Computed values

Formula  Symmetry  System  Functional  Energy relative to the P-4m2 order with 33% unlike pairs [meV/atom]
Ga2PSb  P-4m2  P-4m2 order with 50% unlike pairs  PBEsol  3.818
ordered InSb0.5As0.5  I-42m, no. 121  -  PET-OMat-S (machine-learned potential)  -2.478